Calculated properties

r2SCAN+rVV10 run on Ba1 C2 O6 Zn1 (R-3, no. 148) finished: volume per atom = 12.2 Å3/atom
PBEsol+DMFT at 600 K with a fixed double counting, paramagnetic run on Ti5Ge3 (P63/mcm) finished: DMFT gap in the paramagnetic phase = 0.0 eV, m*/m_DFT from DMFT = 1.25, Sommerfeld parameter γ per f.u. in dynamical mean-field theory (DMFT) = 16.1 mJ/(mol K²), max. local √⟨m_z²⟩ (DMFT) = 1.65 μB, max. long-lived local moment mz (DMFT, PM phase) = 0.19 μB; vs lab value: band gap 0 eV (metallic, no gap)